Calculated properties

We ran hybrid DFT (HSE06) on Cu2HgSiTe2Se2 in Fmm2 and found that its calculated E_gap is 0.7 eV. We ran hybrid DFT (HSE06) on SrGaSbO5 in C2/c and found that its calculated E_gap is 4.1 eV.